First-principles data

Crystal & Symmetry & System & Method & Remark & Result \\
\hline
Na2ZnGeTe4 & I-4 & on the lattice of Na2ZnSnTe4 & GGA-PBEsol & doubtful: it relaxed to a cell whose proportions differ from the given one's by over 8% & hole mass (harmonic mean over directions) 0.372 m_e \\
rhombohedral HgP$_2$ & R3m, #160 & - & optPBE-vdW & without LO-TO splitting & highest zone-center phonon frequency 509 cm⁻¹ \\
tetragonal CoPt$_2$Ni$_3$Si$_6$ & P4mm, #99 & +1% [110] uniaxial strain, lateral dimensions fixed & LAK & - & density of states within about 0.4 eV of the Fermi level 0.232 states/eV per atom \\
SrCa4O5 & C2/m & - & GGA-PBEsol & doubtful & mean electron effective mass 0.54 electron masses \\